First-principles data

1. Si0.5Ge0.5(100)-(2×1), with one H on each dimer atom, then modified (added HCl: 4.9 per nm²), recoil ejection of Cl from the surface, kick along the outward normal to the Cl atom, which has 1 Cl-Si bond to the surface and is outermost, 1.22 nm² cell at 0 K, one trajectory after a recoil of 4.294 eV: r2SCAN molecular dynamics maximum restoring force F_max on Cl 2.71 eV/Å, vertical distance risen by Cl at the point of strongest force 1.71 angstrom, emission angle θ with respect to the surface normal as the Cl₃Si comes clear 27 deg, translational kinetic energy of Cl₃Si parallel to the surface at the moment of escape 0.07 eV, kinetic energy of the Cl₃Si group about its centre of mass as it comes free 0.57 eV, slab KE as the Cl₃Si fragment clears the surface 0.17 eV
2. initially bare monoclinic HfO2(-111), then modified (O replaced by 2 Cl: 0.8 per nm²), recoil ejection of Cl from the surface, kick along the outward normal to the Cl atom, which has 2 Cl-Hf bonds to the surface and lies 0.20 Å below the highest atom, 1.31 nm² cell at 0 K, one trajectory after a recoil of 6.731 eV: r2SCAN molecular dynamics (remark: the fragment may still share charge with the slab where its flight was stopped) maximum restoring force F_max on Cl 2.16 eV/Å, vertical distance risen by Cl at the point of strongest force 0.79 angstrom, outgoing angle θ_out measured from the normal as the Cl gets clear of the surface 10 deg, E_∥ of Cl as it clears the surface 0.06 eV, total kinetic energy of the slab atoms at the moment the Cl comes clear 0.17 eV, Δr_max of the slab atoms as the ejected Cl comes clear 0.23 angstrom